Simulation summary

tetragonal BaTiS3 (P4mm)
functional: SCAN
E − E(Amm2): 2.60 meV per atom

PbSrZr2O6 (P4/mmm)
functional: DFT (PBE)
E − E(Amm2): 21.59 meV per atom